First-principles data

DFT-r2SCAN predicts that a neutral Rh-on-Co antisite (RhCo) in strontium rhodium cobalt silicide SrRhCoSi2 (I-4m2) (periodic cell with 25 atoms) has an average displacement of first-nearest-neighbor atoms away from the defect site of 0.065 Å and a greatest distance moved by any host atom of 0.071 Å.